## C$_{2}$H$_{5}$* → C$_{2}$H$_{4}$* + H* on Pt(111)
r²SCAN+rVV10//rev-vdW-DF2 results
remark: the same calculation in rev-vdW-DF2 missed its lab check
E$_{a}$ from the adsorbed reactant: 0.56 eV

## the reaction CCHCHC* → CHCHC* + C* on Ru(0001)
r²SCAN+rVV10//rev-vdW-DF2 results
remark: the same calculation in rev-vdW-DF2 missed its lab check
E$_{a}$ from the adsorbed reactant: 1.30 eV

## elementary step SiHI* → SiH* + I* on the Si-terminated (011) surface of IrSi (axes b < a < c)
r²SCAN+rVV10//rev-vdW-DF2 results
remark: the same calculation in rev-vdW-DF2 missed its lab check
E$_{a}$ from the adsorbed reactant: 0.44 eV

## CH$_{3}$N(CH)CH$_{2}$CH(CH$_{3}$)O* → CH$_{3}$N(C)CH$_{2}$CH(CH$_{3}$)O* + H* on Ni(111)
RPBE//rev-vdW-DF2 results
E$_{a}$ from the adsorbed reactant: 0.16 eV

## dissociation of CHCCH* into CHCC* and H* on N-terminated ε-TaN(10$\bar{1}$1)
optB88-vdW//rev-vdW-DF2 results
remark: the same calculation in rev-vdW-DF2 missed its lab check
E$_{a}$ from the adsorbed reactant: 0.80 eV

## surface dissociation step AlI$_{2}$* + * → AlI* + I* on Al/Ni-terminated NiAl(110)
RPBE//rev-vdW-DF2 results
E$_{a}$ from the adsorbed reactant: 0.12 eV

## the reaction SiHCl* → SiCl* + H* on Ir(111)
r²SCAN+rVV10//rev-vdW-DF2 results
remark: the same calculation in rev-vdW-DF2 missed its lab check; the saddle is mainly another motion than the bond's breaking
E$_{a}$ from the adsorbed reactant: 0.23 eV

## reaction Sc(cyclo[C(CH2)CHCHCHCH])(MeCp)* → Sc(MeCp)* + cyclo[C(CH2)CHCHCHCH]* on Al/Sc-terminated Al3Sc(111)
RPBE//rev-vdW-DF2 results
remark: DFT didn't follow the whole path
E$_{a}$ from the adsorbed reactant: 0.68 eV

## the reaction SiHF* → SiH* + F* on Si-terminated Mo5Si3(110)
r²SCAN+rVV10//rev-vdW-DF2 results
remark: the same calculation in rev-vdW-DF2 missed its lab check
E$_{a}$ from the adsorbed reactant: 0.87 eV

## Al(N(CH$_{3}$)$_{2}$)(CH$_{3}$)* → Al(CH$_{3}$)* + N(CH$_{3}$)$_{2}$* on the Al-terminated Al$_{3}$Ti(110) surface
RPBE//rev-vdW-DF2 results
E$_{a}$ from the adsorbed reactant: 0.71 eV

## SiF$_{2}$(ads) → SiF(ads) + F(ads) on Si-terminated NiSi$_{2}$(111)
rev-vdW-DF2 results
remark: this method missed its lab check
E$_{a}$ from the adsorbed reactant: 0.62 eV
TS energy vs. gas-phase reactant: -0.82 eV

## CH$_{2}$CCH(ads) → CHCCH(ads) + H(ads) on hexagonal MoSi$_{2}$(10$\bar{1}$1) (Si termination)
rev-vdW-DF2 results
remark: this method missed its lab check
E$_{a}$ from the adsorbed reactant: 0.72 eV

## surface reaction SiBrCl(a) → SiBr(a) + Cl(a) on the Si termination of HfSi(210) (unit cell axes b < c < a)
rev-vdW-DF2 results
remark: this method missed its lab check
E$_{a}$ from the adsorbed reactant: 0.11 eV

## reaction Ru(chd)* → Ru* + chd* on Al-terminated RuAl(100), chd: 1,3-cyclohexadiene
rev-vdW-DF2 results
remark: this method missed its lab check; only an estimate, as no saddle converged
E$_{a}$ from the adsorbed reactant: 1.69 eV

## Mo(NH$_{2}$)F$_{2}$* → Mo(HF)(NH)F* on the Mo/N-terminated β-Mo$_{2}$N(001) surface
rev-vdW-DF2 results
remark: this method missed its lab check
E$_{a}$ from the adsorbed reactant: 1.55 eV

## the reaction Al(CH3)2ClI* → Al(CH3)2I* + Cl* on Al-terminated Al3Ta(110)
rev-vdW-DF2 results
remark: this method missed its lab check; an earlier saddle may be higher
E$_{a}$ from the adsorbed reactant: 0.52 eV